Calculated properties

* 4H-CSi, S atom occupying a C lattice site adjacent to a Si monovacancy, 4H polytype, charge +1, spin 3/2, on the hexagonal site of Si and the quasi-cubic site of C, about Cs symmetry: HSE06 hybrid DFT (remark: a state with opposed spins is lower; the ground state is unsure) net spin on all the C atoms 2.73 electrons, net spin on all the S atoms 0.10 electrons, net spin on all the Si atoms 0.18 electrons
* C (Fd-3m), O on C's site next to S on C's site, charge +1, spin 1/2, about Cs symmetry: PBEsol on HSE06 geometries net spin on all the C atoms 0.88 electrons, net spin on all the O atoms 0.09 electrons, net spin on all the S atoms 0.03 electrons